Simulation summary

- otherwise hydrogen-terminated Si(111) surface, reaction Si2H6(g) → Si2H5* + H* (dissociative adsorption) at two neighbouring top atoms (bare Si and bare Si), 1.15 nm² supercell: transition-state theory on r2SCAN+rVV10 (remark: this method missed its lab check on barriers; the saddle may be that of another motion) log10 of the rate in s⁻¹ per unoccupied site for gas-phase reactant at 1 Torr crossing the barrier at 400 °C 3.0, log10 of the rate in s⁻¹ per unoccupied site for gas-phase reactant at 1 Torr crossing the barrier at 600 °C 2.8, log10 of the rate in s⁻¹ per unoccupied site for gas-phase reactant at 1 Torr crossing the barrier at 800 °C 2.7, log10 of the rate in s⁻¹ per unoccupied site for gas-phase reactant at 1 Torr crossing the barrier at 1000 °C 2.6, log₁₀ of the first-order rate constant for reaction from the adsorbed state, in s⁻¹, at 400 °C 11.5, log₁₀ of the first-order rate constant for reaction from the adsorbed state, in s⁻¹, at 600 °C 11.6
- F-covered monoclinic HfO2(-111), 18.3 F atoms/nm², ligand transfer F* + GaCl3 → Cl* + GaFCl2, which hands Cl to a top Hf atom (originally bonded to 5 F and 3 O), 1.31 nm² supercell: transition-state theory on ωB97M-V//r2SCAN+rVV10 (remark: r2SCAN+rVV10 missed its lab check on barriers; a higher saddle may lie on the way; other bonds change too; the products lie above the transition state; the starting site has a lower form; the surface is metastable, as it has a lower form) base-10 logarithm of the forward rate per unoccupied site in s⁻¹, from the gas at 1 Torr, 150 °C 3.2, base-10 logarithm of the forward rate per unoccupied site in s⁻¹, from the gas at 1 Torr, 250 °C 2.7, base-10 logarithm of the forward rate per unoccupied site in s⁻¹, from the gas at 1 Torr, 350 °C 2.4, log10 of the first-order rate constant in s⁻¹ for reaction of the adsorbed reactant at 150 °C 3.8, log10 of the first-order rate constant in s⁻¹ for reaction of the adsorbed reactant at 250 °C 5.5, log10 of the first-order rate constant in s⁻¹ for reaction of the adsorbed reactant at 350 °C 6.6
- α-quartz SiO2(0001) with 9.7 OH per nm², all in geminal Si(OH)2 pairs, etch step (*O)2Si(OH)2 + HF(g) → (*O)SiF(OH)2 + *OH (HF breaking the Si-O back bond), 1.44 nm² supercell: transition-state theory on ωB97M-V//r2SCAN+rVV10 with a CCSD(T) cluster correction (remark: r2SCAN+rVV10 missed its lab check on barriers) base-10 logarithm of the forward rate per unoccupied site in s⁻¹, from the gas at 1 Torr, 25 °C -18.8, base-10 logarithm of the forward rate per unoccupied site in s⁻¹, from the gas at 1 Torr, 250 °C -9.7, base-10 logarithm of the forward rate per unoccupied site in s⁻¹, from the gas at 1 Torr, 600 °C -4.8, log10 of the first-order rate constant in s⁻¹ for reaction of the adsorbed reactant at 25 °C -15.3, log10 of the first-order rate constant in s⁻¹ for reaction of the adsorbed reactant at 250 °C -3.3, log10 of the first-order rate constant in s⁻¹ for reaction of the adsorbed reactant at 600 °C 3.1
- Si(001)-(2×1) with all other surface sites capped by H, reaction SiH3CH3(g) → SiH3* + CH3* (dissociative adsorption) at the two atoms of one dimer (bare Ge and bare Ge), 2.36 nm² supercell: transition-state theory on ωB97M-V//r2SCAN+rVV10 with a CCSD(T) cluster correction (remark: r2SCAN+rVV10 missed its lab check on barriers) log10 of the rate in s⁻¹ per unoccupied site for gas-phase reactant at 1 Torr crossing the barrier at 400 °C -6.5, log10 of the rate in s⁻¹ per unoccupied site for gas-phase reactant at 1 Torr crossing the barrier at 600 °C -4.5, log10 of the rate in s⁻¹ per unoccupied site for gas-phase reactant at 1 Torr crossing the barrier at 800 °C -3.2, log10 of the rate in s⁻¹ per unoccupied site for gas-phase reactant at 1 Torr crossing the barrier at 1000 °C -2.3, log₁₀ of the first-order rate constant for reaction from the adsorbed state, in s⁻¹, at 400 °C 0.8, log₁₀ of the first-order rate constant for reaction from the adsorbed state, in s⁻¹, at 600 °C 3.4
- clean amorphous InGaZnO4 surface, etch step *ZnCl + HCl(g) → *ZnCl-Cl + H (on 1 O) (HCl splitting its H-Cl bond; once the site has reacted with 1 HCl), at a site with one Zn that starts bonded to O at 1.96, O at 1.97, O at 2.05 and Cl at 2.30 Å, 1.16 nm² cell: transition-state theory on HSE06-D3(BJ)//r2SCAN+rVV10 (remark: not checked against measurements; a barrierless path may exist; one patch of a glass that a learned potential made; the reference surface relaxed to a lower form) log10 of the forward rate per vacant site (s⁻¹) from the gas at a reactant partial pressure of 1 Torr and 600 °C 4.8, base-10 logarithm of the first-order rate constant in s⁻¹ for reaction of the adsorbed reactant at 25 °C 10.8, base-10 logarithm of the first-order rate constant in s⁻¹ for reaction of the adsorbed reactant at 250 °C 11.6, base-10 logarithm of the first-order rate constant in s⁻¹ for reaction of the adsorbed reactant at 600 °C 12.0
- 4H-polytype SiC, (0001) surface with bilayer steps, remaining dangling bonds terminated by H, reaction N2(g) → N2* (addition to dangling bonds; one N atom bonds to each site) at an atom of a step's edge and a top atom bonded to it (bare C and bare Si), 2.62 nm² supercell: transition-state theory on ωB97M-V//r2SCAN+rVV10 (remark: r2SCAN+rVV10 missed its lab check on barriers) log10 of the rate in s⁻¹ per unoccupied site for gas-phase reactant at 1 Torr crossing the barrier at 1100 °C -3.1, log10 of the rate in s⁻¹ per unoccupied site for gas-phase reactant at 1 Torr crossing the barrier at 1350 °C -2.3, log10 of the rate in s⁻¹ per unoccupied site for gas-phase reactant at 1 Torr crossing the barrier at 1600 °C -1.7
- (0001)-oriented β-Si3N4 covered by NH2 and NH species at respective areal densities of 6.0 and 6.0 per nm², etch step (*N)2(*NH)GeF + HF(g) → (*N)2GeF2···*NH2 (HF adding across the Ge-N back bond (to *NH); Ge in place of the reacting Si atom), cell area 1.50 nm²: transition-state theory on HSE06-D3(BJ)//r2SCAN+rVV10 (remark: r2SCAN+rVV10 missed its lab check on barriers; a higher saddle may lie on the way) log10 of the forward rate per vacant site (s⁻¹) from the gas at a reactant partial pressure of 1 Torr and 250 °C -2.3, log10 of the forward rate per vacant site (s⁻¹) from the gas at a reactant partial pressure of 1 Torr and 600 °C -0.5, base-10 logarithm of the first-order rate constant in s⁻¹ for reaction of the adsorbed reactant at 25 °C -7.1, base-10 logarithm of the first-order rate constant in s⁻¹ for reaction of the adsorbed reactant at 250 °C 1.3, base-10 logarithm of the first-order rate constant in s⁻¹ for reaction of the adsorbed reactant at 600 °C 5.7
- clean Si0.75Ge0.25(001)-(2×1) at the in-plane lattice constant of Si (−1.0% strain), reaction Si2H6(g) → Si2H5* + H* (dissociative adsorption) at the two atoms of one dimer (bare Ge and bare Ge), 2.36 nm² supercell: transition-state theory on r2SCAN+rVV10 (remark: this method missed its lab check on barriers; one random arrangement of the alloy) log10 of the rate in s⁻¹ per unoccupied site for gas-phase reactant at 1 Torr crossing the barrier at 400 °C 1.6, log10 of the rate in s⁻¹ per unoccupied site for gas-phase reactant at 1 Torr crossing the barrier at 600 °C 1.6, log10 of the rate in s⁻¹ per unoccupied site for gas-phase reactant at 1 Torr crossing the barrier at 800 °C 1.6, log10 of the rate in s⁻¹ per unoccupied site for gas-phase reactant at 1 Torr crossing the barrier at 1000 °C 1.6, log₁₀ of the first-order rate constant for reaction from the adsorbed state, in s⁻¹, at 400 °C 8.4, log₁₀ of the first-order rate constant for reaction from the adsorbed state, in s⁻¹, at 600 °C 9.1